DFT results

- amorphous Ga-Zn oxide (Ga:Zn = 1:5), Zn atom (neighbours O at 1.97, 2.01 and 2.07 Å; H at 1.62 Å; nearest metal Zn at 2.82 Å; 1.62 Å from the defect) at interstitial H (charge -1; as H on metal; nearest metals Zn at 1.6 Å, Zn at 1.7 Å, Zn at 2.5 Å, Zn at 3.0 Å and Ga at 3.0 Å): LAK ΔSCF on r2SCAN geometries (remark: not checked against measurements; a learned potential made the glass; usually not the lowest form at this charge; includes a lasting rearrangement of the glass; without the cell's charged background, about 0.2 eV higher per unit of positive charge) core-level Zn 2p binding-energy shift (relative to its element's mean in the defect-free film) 0.06 eV